DFT-PBEsol predicts that LaZnGa (Ima2, No. 46) (same cell size and shape as LaZnAl) has a λep of 0.275 and an electron mean free path at room temperature of 6.627 nm.

DFT-PBEsol predicts that NiAl2 (P2_1/m, No. 11) has a λep of 0.422 and an electron mean free path at room temperature of 7.029 nm.

DFT-r2SCAN predicts that MgCuPdAu (Pmmm, No. 47) (same cell size and shape as MgPtPdAu) has a λep of 0.159 and an electron mean free path at room temperature of 28.15 nm.

DFT-r2SCAN predicts that NbMo3 (P4_2/mmc, No. 131) (remark: doubtful) has a λep of 0.577.

DFT-r2SCAN gives TaNbSi (Fmmm) a λep of 0.357 and an electron mean free path at room temperature of 4.846 nm.

DFT-r2SCAN predicts that Sr2InSi (Amm2, No. 38) has a λep of 0.200 and an electron mean free path at room temperature of 8.360 nm.

DFT-PBEsol gives PdNiGe2 (Pmc2_1, No. 26) a λep of 0.260 and an electron mean free path at room temperature of 10.89 nm.

DFT-PBEsol predicts that WMo (C2/m, No. 12) has a λep of 0.335 and an electron mean free path at room temperature of 14.86 nm.

DFT-r2SCAN predicts that Mg2Ag6B (Fm-3m, No. 225) has a λep of 0.507 and an electron mean free path at room temperature of 8.250 nm.

DFT-r2SCAN predicts that Li2RuIn (F-43m) has a λep of 0.270 and an electron mean free path at room temperature of 9.168 nm.

DFT-r2SCAN predicts that AgCuAu2 (Pmm2) has a λep of 0.248 and an electron mean free path at room temperature of 22.73 nm.

DFT-r2SCAN gives Ti6PdIn (Pm-3) a λep of 0.431 and an electron mean free path at room temperature of 2.653 nm.

DFT-r2SCAN predicts that Ta2NbMo5 (C2/m, No. 12) has a λep of 0.267 and an electron mean free path at room temperature of 16.90 nm.

DFT-r2SCAN predicts that Sr4As (Pm-3m) (remark: doubtful) has a λep of 0.339 and an electron mean free path at room temperature of 2.823 nm.

DFT-r2SCAN gives Y2CuGa (Fm-3m, No. 225) (remark: doubtful: two programs disagree under PBEsol) a λep of 0.554.

DFT-r2SCAN gives TiNb6Ga (Amm2, No. 38) a λep of 1.096 and an electron mean free path at room temperature of 1.946 nm.